Calculated properties

Crystal  Space group  Theory  Result
LaAu3C3  C2/m  DFT-r2SCAN  volumetric mass density 10.31 g/cc; ΔE vs. competing phases 46 meV per atom; cohesive energy of the solid 5.69 eV atom⁻¹; DOS at the Fermi level 0.23 per eV per atom
BaCuFeO3  I4mm, no. 107  r2SCAN+U  volumetric mass density 6.24 g/cc; ΔE vs. competing phases 189 meV per atom
VTcO4  I41md  r2SCAN+U  volumetric mass density 5.62 g/cc; ΔE vs. competing phases -5 meV per atom; DOS at the Fermi level 0.05 per eV per atom
PtHfIrO6  Pm  DFT-r2SCAN  volumetric mass density 10.76 g/cc; ΔE vs. competing phases 68 meV per atom; cohesive energy of the solid 5.75 eV atom⁻¹; DOS at the Fermi level 0.17 per eV per atom
Mn4Ga3Ge  R3, no. 146  DFT-r2SCAN  volumetric mass density 7.08 g/cc; ΔE vs. competing phases 91 meV per atom; cohesive energy of the solid 3.29 eV atom⁻¹; DOS at the Fermi level 0.64 per eV per atom
ScHfMn3Co  Cm, no. 8  DFT-r2SCAN  volumetric mass density 8.21 g/cc; ΔE vs. competing phases 47 meV per atom; cohesive energy of the solid 4.31 eV atom⁻¹; DOS at the Fermi level 0.80 per eV per atom
BiCoGeO5  C2/c, no. 15  r2SCAN+U+rVV10  volumetric mass density 7.25 g/cc; ΔE vs. competing phases 63 meV per atom
Al2HfN3  P6_3mc, no. 186  DFT-r2SCAN  volumetric mass density 6.84 g/cc; ΔE vs. competing phases 298 meV per atom; cohesive energy of the solid 6.08 eV atom⁻¹; DOS at the Fermi level 0.20 per eV per atom
TiMn3RuP4  C2/m, no. 12  r2SCAN+rVV10  volumetric mass density 5.88 g/cc; cohesive energy of the solid 4.73 eV atom⁻¹; DOS at the Fermi level 0.466 per eV per atom
W3C2  Amm2, no. 38  DFT-r2SCAN  volumetric mass density 16.51 g/cc; ΔE vs. competing phases 65 meV per atom; cohesive energy of the solid 7.90 eV atom⁻¹; DOS at the Fermi level 0.20 per eV per atom
Ag2CoGe2Te5  Pca2_1, no. 29  r2SCAN+rVV10  volumetric mass density 7.10 g/cc; ΔE vs. competing phases 57 meV per atom; cohesive energy of the solid 3.25 eV atom⁻¹; DOS at the Fermi level 0.10 per eV per atom
Nb2VMn3  R-3m  DFT-r2SCAN  volumetric mass density 7.80 g/cc; ΔE vs. competing phases 24 meV per atom; cohesive energy of the solid 4.61 eV atom⁻¹; DOS at the Fermi level 0.74 per eV per atom
HfTiCrMn3  P6_3mc, no. 186  DFT-r2SCAN  volumetric mass density 8.27 g/cc; ΔE vs. competing phases 23 meV per atom; cohesive energy of the solid 4.15 eV atom⁻¹; DOS at the Fermi level 0.73 per eV per atom
Fe3Sb2  C2/m  r2SCAN+rVV10  volumetric mass density 7.17 g/cc; ΔE vs. competing phases 58 meV per atom; cohesive energy of the solid 4.02 eV atom⁻¹; DOS at the Fermi level 0.51 per eV per atom
NiGe4  P3121  DFT-r2SCAN  volumetric mass density 6.94 g/cc; ΔE vs. competing phases 218 meV per atom; cohesive energy of the solid 3.92 eV atom⁻¹; DOS at the Fermi level 0.36 per eV per atom
CuGaGeP3  Pmna, no. 53  r2SCAN+rVV10  volumetric mass density 4.33 g/cc; ΔE vs. competing phases 60 meV per atom; cohesive energy of the solid 3.86 eV atom⁻¹
IrV2O7  Pa-3, no. 205  r2SCAN+rVV10  volumetric mass density 4.33 g/cc; ΔE vs. competing phases 92 meV per atom; cohesive energy of the solid 5.70 eV atom⁻¹; DOS at the Fermi level 0.30 per eV per atom
Zn3InAlN4  Pc, no. 7  DFT-r2SCAN  volumetric mass density 5.99 g/cc; ΔE vs. competing phases 27 meV per atom; cohesive energy of the solid 3.66 eV atom⁻¹; DOS at the Fermi level 0.00 per eV per atom
Ruddlesden–Popper Sr3Ti2O7  -  DFT-r2SCAN  volumetric mass density 5.05 g/cc; ΔE vs. competing phases -2 meV per atom; cohesive energy of the solid 6.28 eV atom⁻¹
GaGe3N5  Pm, no. 6  DFT-r2SCAN  volumetric mass density 5.47 g/cc; ΔE vs. competing phases 39 meV per atom
Sr2Pd6Cu  R-3m, no. 166  DFT-r2SCAN  volumetric mass density 8.60 g/cc; cohesive energy of the solid 3.97 eV atom⁻¹; DOS at the Fermi level 0.69 per eV per atom
BaPt3O4  Pm-3n  DFT-r2SCAN  volumetric mass density 12.20 g/cc; ΔE vs. competing phases 172 meV per atom; cohesive energy of the solid 4.88 eV atom⁻¹; DOS at the Fermi level 0.15 per eV per atom
NbGa4  Im-3m, no. 229  DFT-r2SCAN  volumetric mass density 5.65 g/cc; ΔE vs. competing phases 278 meV per atom; cohesive energy of the solid 3.56 eV atom⁻¹; DOS at the Fermi level 0.55 per eV per atom
Ni3IrO5  C2/c, no. 15  r2SCAN+U  volumetric mass density 8.12 g/cc; ΔE vs. competing phases 184 meV per atom; DOS at the Fermi level 0.26 per eV per atom
Zn2SiTe4  I-4  r2SCAN+rVV10  volumetric mass density 5.46 g/cc; ΔE vs. competing phases 14 meV per atom; cohesive energy of the solid 2.93 eV atom⁻¹
Nb2Si  I4/mcm, no. 140  DFT-r2SCAN  volumetric mass density 7.26 g/cc; ΔE vs. competing phases 25 meV per atom; cohesive energy of the solid 6.47 eV atom⁻¹; DOS at the Fermi level 0.60 per eV per atom
La4Cu3FeO12  R-3  r2SCAN+U  volumetric mass density 7.07 g/cc; ΔE vs. competing phases 6 meV per atom
Ta4Mn  R-3m, no. 166  DFT-r2SCAN  volumetric mass density 15.71 g/cc; ΔE vs. competing phases 116 meV per atom; cohesive energy of the solid 6.95 eV atom⁻¹; DOS at the Fermi level 0.96 per eV per atom
BaInNb2N5  P2_1, no. 4  DFT-r2SCAN  volumetric mass density 5.32 g/cc; ΔE vs. competing phases 99 meV per atom; cohesive energy of the solid 5.44 eV atom⁻¹
RuV2O6  Pc, no. 7  r2SCAN+U  volumetric mass density 5.49 g/cc; ΔE vs. competing phases 18 meV per atom
Ca5Pm7Tl2Sn2N4  P2/m, no. 10  DFT-r2SCAN  volumetric mass density 6.60 g/cc; ΔE vs. competing phases 5 meV per atom; DOS at the Fermi level 0.24 per eV per atom
In2SiTe5  C222_1, no. 20  r2SCAN+rVV10  volumetric mass density 5.36 g/cc; ΔE vs. competing phases 43 meV per atom; cohesive energy of the solid 3.10 eV atom⁻¹